First-principles data

formula; space group; system; method; remark; result
S2Se2TaW; P3m1; Br atom occupying a S lattice site (next to 3 W), 1 in 8; PBE+D3(BJ); -; "unit-cell parameter a 3.294 Å; c 12.30 Å; average nearest-neighbor distance at the 3-coordinate dopant site 2.608 Å; relative change in volume per atom -0.196 %"
marcasite FeTe2 (001) surface; -; 7.8 Å film; DFT (r2SCAN); doubtful; surface formation energy 1.02 J/m²
CoCu; P4/mmm; -; AM05; -; theoretical VBM–CBM gap 0.00 eV
Co3O6PdPt2 (010) surface; C2/m; 4.2 Å film; DFT-PBEsol; -; WF 4.66 eV
C2SiZr (11-20) surface; P6_3mc; 5.0 Å film; DFT-PBEsol; -; "mean NN distance 1.918 Å; geometric slab thickness excluding atomic radii 3.668 Å; minimum distance between any two atoms 1.808 Å"
face-centered cubic Pt; -; -; DFT-PBEsol; doubtful; mean density of states in a window of roughly ±0.4 eV centred on E_F 1.544 states/eV per atom
Al2As3Ga; P3m1; neutral Al self-interstitial, 36-atom cell; DFT-PBEsol; -; theoretical energy separation between the highest filled and lowest empty states 0.000 eV
O12Si3Sn2Ti; P2; -; DFT-PBEsol; -; "density 3.430 g/cm^3; mean NN distance 1.691 Å; unit-cell parameter a 5.740 Å; unit cell dimension b 5.108 Å; c 9.274 Å; interaxial angle β in the conventional cell 91.45 degrees"